First-principles data

h-BN in P63/mmc, C on B's site, net spin 0 μB at charge +1 and 1 μB at charge 0; DD-r2SCAN (remark: other motions may carry the capture; such barriers missed their lab check, and real ones can be far lower); Marcus capture barrier (electron capture at charge +1) 1.46 eV
2H-moly disulfide in No. 194, substitutional F impurity at the S site (F_{S}), total magnetization (μB): 0 for q = +1, 1 for q = 0; r²SCAN (remark: the carrier changes its orbital on the way; such barriers missed their lab check, and real ones can be far lower); Marcus capture barrier (electron capture at charge +1) 0.05 eV; classical capture barrier from the configuration-coordinate curves (hole capture at charge 0) 0.01 eV; Marcus capture barrier (hole capture at charge 0) 0.01 eV
4H-carborundum, As-Cl pair (As_{Si}–Cl_{C}), C(h) and Si(h) sites, total moment 0 μB at q = +2 and 1 μB at q = +1, metastable geometry at q = +2; DD-r2SCAN (remark: depends on the cell's size; such barriers missed their lab check, and real ones can be far lower); Marcus capture barrier (hole capture at charge +1) 1.29 eV
anatase (titanium(IV) oxide), substitutional Co impurity at the Ti site (Co_{Ti}), μ_tot(q = 0) = 3 μB, μ_tot(q = -1) = 4 μB, q = 0 in a metastable atomic configuration; HISS (remark: the same atoms are lower as another defect; the carrier changes its orbital on the way; the host also self-traps holes; such barriers missed their lab check, and real ones can be far lower); Marcus capture barrier (hole capture at charge -1) 0.00 eV
β-gallium sesquioxide in No. 12, C-vacancy pair (C_{O}–V_{O}), O sites: CN = 4 to Ga, d_avg = 2.01 Å, and CN = 3 to Ga, d_avg = 1.87 Å, M = 0 μB (q = +2), 1 μB (q = +1), metastable at q = +1; HISS (remark: one charge is never the lowest (negative U); one vibration describes it poorly; from an extrapolated curve; such barriers missed their lab check, and real ones can be far lower); Marcus capture barrier (electron capture at charge +2) 0.11 eV
2H-WS2 in P63/mmc, N on S's site, net spin 1 μB at charge 0 and 0 μB at charge -1; HSE (remark: such barriers missed their lab check, and real ones can be far lower); Marcus capture barrier (hole capture at charge -1) 0.38 eV
ordered Hf₀.₅Zr₀.₅O₂ in No. 7, substitutional N impurity at the O site (N_{O}), O site, CN = 2 Hf + 2 Zr, ⟨d⟩ = 2.19 Å, M = 0 μB (q = +7) and 1 μB (q = +6), metastable geometry for q = +6; HSE (remark: it has rearranged away from the named sites; one charge is never the lowest (negative U); an unsure charge correction; a lower structure may be missing; the host also self-traps holes; from an extrapolated curve; such barriers missed their lab check, and real ones can be far lower); Marcus capture barrier (hole capture at charge +6) 1.63 eV
cuprite red copper oxide, H interstitial (Hᵢ), μ_tot(q = 0) = 1 μB, μ_tot(q = -1) = 0 μB, q = 0 in a metastable atomic configuration; r²SCAN (remark: one vibration describes it poorly; other motions may carry the capture; the carrier changes its orbital on the way; such barriers missed their lab check, and real ones can be far lower); Marcus capture barrier (hole capture at charge -1) 0.12 eV